PBE0 predicts that ordered Cd0.4Zn0.6S0.8Se0.2 in I-4m2 (at the lattice parameters of Mg2Zn3S4Se) has a calculated minimum direct band gap of 3.117 eV. DFT (PBEsol) gives BaRh3Al2 in P6/mmm a formation energy per atom of -0.66 eV per atom. HSE06 hybrid DFT gives NiPtAg2O4 in P2/m (+1.5% uniaxial deformation along [010]) a lowest q = 0 optical phonon frequency ν_opt (minus sign if imaginary) of 26.99 cm^-1. MS0 gives Ir2AuZn3 in P4/mmm a formation energy per atom of -0.15 eV per atom. r²SCAN+rVV10 gives FeBr4 in Cmmm (remark: doubtful: it relaxed to a cell whose proportions differ from the given one's by over 8%) a magnetic moment of 0.00 Bohr magnetons per atom. DFT (PBEsol) gives ordered Cd0.25Mg0.75S0.75Se0.25 in Pmm2 an average electron effective mass of 0.22 m₀. optPBE-vdW predicts that BaZn2GaSn in I4mm has a mean atomic volume of 24.9 A^3/atom. r2SCAN meta-GGA gives Lu6WS12 in R-3 a formation energy per atom of -1.85 eV per atom. DFT (PBEsol) predicts that SrAg2GeP in I4mm has a formation energy per atom of -0.46 eV per atom. HSE06 hybrid DFT gives Si2CGe in P-4m2 a calculated band gap E_g of 0.40 eV. r2SCAN meta-GGA gives MgNiZn in Imma (at the lattice parameters of MgIrZn) a λ_e-ph of 0.259 and an electron mean free path at room temperature of 12.03 nm. SOGGA gives WZnAl2 in I-4m2 (-2% biaxial strain in the (001) plane) a mean atomic volume of 13.9 A^3/atom. r2SCAN meta-GGA predicts that WCoCu in Imm2 has a mass per unit volume of 13.72 g/cm³, a mean NN distance of 2.536 Å, an a-axis lattice constant of 2.642 Å, a cell length b of 3.649 Å, a lattice parameter c of 7.692 Å and an average distance from the Cu site to its 12 nearest neighbors of 2.596 Å. PBEsol+DMFT gives C15 NbCr2 in Fd-3m ((001) biaxial strain, ε = +0.5%) a maximum long-time d-shell magnetic moment in the paramagnetic phase of 0.253 μ_B, a largest instantaneous d-shell magnetic moment of 2.007 μ_B and a mass enhancement m*/m of 1.265. MS-PBEl gives ZrNbSi2 in P21/m a mean atomic volume of 16.4 A^3/atom. r2SCAN meta-GGA gives LiTiRuAs in F-43m a calculated band gap E_g of 1.24 eV. HSE06 hybrid DFT gives MnCoNiCd in F-43m (remark: without LO-TO splitting) a maximum zone-center phonon frequency (no LO-TO splitting) of 218 cm^-1. PET-OMAD-S (machine-learned potential) gives GaGeSb in R-3m a Voigt–Reuss–Hill shear modulus of 24.01 GPa, a Young's modulus (Voigt–Reuss–Hill average) of 62.06 GPa, an elastic stiffness constant C11 of 82.44 GPa, an elastic stiffness constant C12 of 33.76 GPa, an elastic stiffness constant C13 of 29.98 GPa and an elastic stiffness constant C33 of 96.08 GPa. r2SCAN meta-GGA predicts that Ta6AgAu3 in Amm2 has a mass per unit volume of 16.90 g/cm³, a mean NN distance of 2.823 Å, an a-axis lattice constant of 4.772 Å, a cell length b of 4.772 Å, a lattice parameter c of 15.40 Å and a mean nearest-neighbour (NN) distance of gold for a coordination number of 14 of 3.024 Å. TM gives CdO in Fm-3m (+0.8% biaxial strain in the (001) plane) a mean density of states in a window of roughly ±0.2 eV centred on E_F of 0.222 states/eV per atom, a Fermi velocity averaged over the Fermi surface of 2.138 10⁵ m/s, an E(ε) − E(0) of 1.118 meV/atom and a direction-averaged in-plane stress σ_ip (positive for tension) of 1.822 GPa. HSE06 hybrid DFT predicts that V2Rh in Fd-3m has a Poisson's ratio (Voigt–Reuss–Hill average) of 0.338, a polycrystalline longitudinal sound velocity of 6.311 km/s, a S-wave velocity of the polycrystalline material of 3.124 km/s and a Debye temperature Θ_D from the average sound velocity of 444.7 K. r2SCAN meta-GGA predicts that Zr4AgCu in Cmmm has a mean atomic volume of 20.4 A^3/atom. HSE06 hybrid DFT predicts that Mg2HgO3 in P-6m2 has a calculated band gap E_g of 0.59 eV. MS0 gives mercury selenide in P42/mnm a formation energy per atom of -0.19 eV per atom. Experiment gives HgSe (F-43m) a formation enthalpy of -43.3 kJ/mol. PBEsol+U predicts that HgBeS2 in Cm has an average electron effective mass of 0.18 m₀. DFT (PBEsol) predicts that La3ScS4 in Pm-3m has a mean density of states in a window of roughly ±0.4 eV centred on E_F of 0.607 states/eV per atom, a Voigt–Reuss–Hill shear modulus of 41.49 GPa, a Young's modulus (Voigt–Reuss–Hill average) of 108.0 GPa, a maximum zone-centre vibrational frequency of the computational cell of 292.2 cm^-1, a mixing energy relative to ScS and LaS in the Fm-3m structure of 113.6 meV/atom and a Poisson's ratio (Voigt–Reuss–Hill average) of 0.302. PET-MAD-S 1.6 (machine-learned potential) predicts that lithium hexafluorotantalate in Fm-3m has a formation energy per atom of -3.50 eV per atom. TPSSh predicts that CsRbN3I in P4212 has a mixing energy relative to Rb2N3I and Cs2N3I in the P4/mbm structure of 4.330 meV/atom. DFT (PBEsol) gives ordered CaSn0.5Ge0.5S2 in P2/m a bulk modulus K of 63 GPa. r2SCAN meta-GGA gives ordered In0.2Al0.8P0.8Sb0.2 in R3m (+1.5% uniaxial deformation along [11-20]) a lowest q = 0 optical phonon frequency ν_opt (minus sign if imaginary) of 42.88 cm^-1. PET-OMat-S (machine-learned potential) gives AlB4N4P in R3m a mean atomic volume of 8.0 A^3/atom. rMS-RPBEl predicts that ordered Cs0.5Rb0.5S in Imm2 has an average electron effective mass of 0.77 m₀.